First-principles data

We ran PBEsol at r2SCAN's lattice on Si on the Y site neighboring a H interstitial in cubic Y2O3 (No. 206) (charge +2, C1 symmetry, local vibrational mode: the highest of 7, mainly a stretch of O-H) (remark: rough, as the stretch pulls hard on its neighbours) and found that its mode frequency (harmonic) is 3016 cm-1.